First-principles data

Calculations on the reaction Si-N + H2O → Si-OH + H-N of one molecule with one Si-N bond in amorphous Hf2Si2O5N2 (at one 1.69 Å bond picked as typical, with the attacked Si bonded to 3 O and 1 N, and the leaving N to 2 Si and 1 Hf at angles of 121° and 139° to the bond) with r2SCAN on r2SCAN+rVV10 geometries (remark: barely checked against measurements; a learned potential made the glass; other bonds change too; probably about 0.2 eV too low, to judge by coupled cluster on molecules; the search is unsure in glasses with a metal; includes the molecule's move from another atom, where it may react more easily; the attacked bond doesn't fully break) yield an activation energy relative to the molecule's lowest-energy state next to the bond of 2.36 eV.